thortveitite-type scandium disilicate, at a pressure of 7.5 GPa / GGA-PBEsol / mean electron mass: 1.85 electron masses
VNi2Si3 in I-42d / r²SCAN / density of states within about 0.4 eV of the Fermi level: 0.433 states/eV per atom / spin polarisation near the Fermi level: 58.77 % / largest spin moment on one atom: 0.900 μB / energy relative to the P-4m2 order: -9.414 meV/atom